DFT results

compound & space group & system & functional & remark & volume [Å³/atom] \\
\hline
PbCaTa2O6 & P4/mmm & at 8 GPa & r²SCAN & - & 13 \\
Ba$_3$ZrTi$_2$O$_9$ & Pmm2 & under uniaxial strain of -2% in the [001] direction & rigid-ion Morse (force field) & doubtful & 13 \\
In$_4$GaAlAs$_6$ & Cm & - & LDA & - & 26 \\
TiPt$_2$NiSi$_4$ & Pm & under uniaxial strain of +1.5% in the [010] direction & MACE-MPA-0 (machine-learned potential) & - & 15 \\
Co$_7$Ge$_4$ & P$\bar{6}$m2 & +0.5% equibiaxial strain in (0001) & SevenNet-0 (machine-learned potential) & - & 12 \\
V$_2$OTeI$_2$ & P4mm & at a pressure of 8 GPa & r²SCAN+rVV10 & - & 20 \\
TiVP$_2$ & Imm2 & +2.4% equibiaxial strain in (010) & LDA & - & 14 \\
W2ReO9 & Cmmm & - & GGA-PBEsol & - & 15 \\